Ba2Te2Se3S (Fmm2); DFT-LDA; near-Fermi-level density of states (DOS, window half-width ≈ 0.4 eV): 0.234 states/eV per atom